Q: What does SevenNet-l3i5 (machine-learned potential) give for Hf2Si (P-62m)?
A: The volume is 19.1 Å3/atom.